| crystal | symmetry | system | functional | remark | result | measured |
|---|---|---|---|---|---|---|
| Mn4MgSeTe4 | R3m, rhombohedral | - | DFT (r2SCAN) | - | average volume per atom 31.3 Å³/atom | - |
| ZnPd3Sc2Si4 | P-4m2, tetragonal | - | DFT-PBEsol | - | calculated Eg 0.00 eV | - |
| GeSe2 | I-42d | - | DD-r²SCANH | - | calculated smallest direct gap 3.143 eV | GeSe2 (P21/c): band gap = 2.5 eV (crystalline) |
| Mo4Ti3Nb2 | P-3m1, trigonal | - | AM05 | - | mean density of states in a window of roughly ±0.2 eV centred on EF 1.084 states/eV per atom | - |
| Pt3NiS8 | R-3m | +0.8% biaxial strain in the (10-10) plane | r²SCAN+D3(BJ) | - | calculated smallest direct gap 0.453 eV | - |
| CrSrLi2O4 | I-42m, tetragonal | - | DFT (r2SCAN) | - | net spin moment 0.25 μ_B/atom | - |
| SnLa2SrO6 | R3, rhombohedral | R3 order with 67% unlike pairs | DFT (r2SCAN) | doubtful: a label or description may not fit the structure that was computed | average volume per atom 15.6 Å³/atom | - |
| CuScBaSe3 | Cmcm, orthorhombic | - | DFT (r2SCAN) | - | hole conductivity effective mass (directional harmonic mean) 0.470 m_0 | - |
| PtTaS2Se2 | P2/m, monoclinic | - | optB88-vdW | doubtful: it includes the strain energy of another functional's geometry | E_f -0.67 eV atom⁻¹ | - |
| Pb3Se4 | Pbam | - | DFT (r2SCAN) | - | calculated Eg 0.00 eV | - |
| Sr2GeO2Te2 | C2/m, monoclinic | at 3 GPa | DFT-PBEsol | - | hole conductivity effective mass (directional harmonic mean) 0.325 m_0 | - |
| inverse Heusler CoMn2Si | - | - | DFT (r2SCAN) | doubtful | net spin moment 0.75 μ_B/atom | - |
| Cr3CP | Cmcm, orthorhombic | spins alternating (100) planes | DFT (r2SCAN) | - | mean density of states in a window of roughly ±0.4 eV centred on EF 0.722 states/eV per atom; max. atomic spin moment ms 2.496 Bohr magnetons; energy difference ΔE relative to the ferromagnetically initialised solution -14.17 meV per Cr atom | - |
| CoFe3Si4 | R3, rhombohedral | - | PET-OMat-S (machine-learned potential) | - | average volume per atom 11.0 Å³/atom | - |
| Bi2CoLa4 | P21/m, monoclinic | - | DFT (r2SCAN) | - | mean density of states in a window of roughly ±0.4 eV centred on EF 0.743 states/eV per atom; structural energy difference relative to the I4/mmm form 75.51 meV per atom | - |
| Sc8FeCu2 | C2/m | - | MACE-MPA-0 (machine-learned potential) | - | isotropic shear modulus μ (Hill approximation) 31.72 GPa; VRH Young's modulus 82.91 GPa; Poisson's ratio νH in the Hill approximation 0.307; longitudinal wave velocity of the polycrystalline aggregate 5.293 km/s; transverse wave speed cT in a polycrystalline solid 2.793 km/s; θD from the mean sound velocity 341.6 K | - |